First-principles data

1. wollastonite-type CaGeO<sub>3</sub>, Se<sub>O</sub> center (site 8 of 9), 1 of 18 replaced: DFT-HSE06 substitution energy 3.79 eV
2. YCuS2 (P3m1): DFT-HSE06 heat of formation -1.59 eV atom⁻¹
3. Sc<sub>4</sub>Pt<sub>2</sub>AuAg (11-20) surface (R-3m), 9.3-Å-thick slab: r2SCAN+SOC (remark: doubtful: it includes the strain energy of another functional's geometry) E<sub>surf</sub> 1.25 J m⁻²
4. stannite Cu2CdGeSe4 (I-42m): DFT-PBEsol atomic volume 22.7 Å3/atom
5. In6N2P3Sb (Pm), Te substituting for P (site 2 of 3), 1 in 6: r2SCAN+SOC electronic DOS in a window of about ±0.4 eV centered on the Fermi energy 0.141 states/eV per atom
6. Zr<sub>3</sub>TaSe<sub>8</sub> (C2/m), two-dimensional structure, thickness of 2 layers: optB88-vdW work function 5.30 eV
7. TiWCu, (100) film, about 8 Å thick (on the ordered crystal's own axes): DFT-PBEsol work function 3.93 eV
8. In4GaP4Sb (Imm2), (100) surface, 4.2 Å film: DFT-HSE06 calculated band gap 1.17 eV
9. Mo<sub>2</sub>S<sub>2</sub>SeTe (C2/m), two-dimensional structure, 1L: r2SCAN+rVV10 cleaving energy 0.35 J m⁻²
10. HfPd6Al (P4/mmm), neutral Pd vacancy (next to 2 Al, 2 Hf and 8 Pd), 32-atom cell, from the pure elements: DFT-PBEsol defect formation enthalpy ΔH<sub>f</sub> 2.04 eV
11. BaTeSe<sub>2</sub> (P4mm), Bi<sub>Se</sub> center, x_Bi = 3.12%: DFT-PBEsol c-axis length 4.265 angstrom, average distance from the impurity site to the 2 nearest atoms 2.927 angstrom, ΔV/V (per-atom volumes) 1.181 %
12. CsRbMgSn (Amm2), P<sub>Sn</sub> center (site 1 of 2), 1 of 8 replaced: optB88-vdW (remark: doubtful: it includes the strain energy of another functional's geometry) substitution energy -0.51 eV
13. beta-Hg, V<sub>Hg</sub><sup>0</sup> center, simulation box of 32 atoms: HSE12s electronic DOS in a window of about ±0.4 eV centered on the Fermi energy 0.210 states/eV per atom
14. HfSnS<sub>4</sub> (C2/m), Sb<sub>Sn</sub> center, 1 of 6 replaced: DFT (LDA) calculated ε(lowest unoccupied) − ε(highest occupied) 0.000 eV
15. La<sub>2</sub>Cr<sub>2</sub>CSi<sub>2</sub> (I4/mmm), Sb<sub>Si</sub> center, x_Sb = 25%: vdW-DF-cx electronic DOS in a window of about ±0.4 eV centered on the Fermi energy 0.955 states/eV per atom
16. TaCl<sub>3</sub>Br (Immm), Br<sub>i</sub><sup>0</sup> center, simulation box of 30 atoms: rVV10 net spin magnetic moment per cell 1 μ_B, maximum local spin moment 0.274 μ_B